Simulation summary

Crystal, Space group, Case, Functional, Remark, "f_res,min from the phonon scattering phase shifts, sharp or broad resonance [THz]"
3C-silicon carbide, -, "Ge_C, neutral", HSE06 (partly with r2SCAN force constants) + T-matrix, not checked against measurements, 5.3
zinc-blende GaAs, F-43m, "interstitial B, charge +1", r2SCAN + T-matrix, not checked against measurements; the defect's scattering is probably a little low; a charged defect's resonance can depend on the cell's size, 1.8